CaNiAsN (P4/nmm) | PET-OMat-S (machine-learned potential) | bulk modulus B_0 107 GPa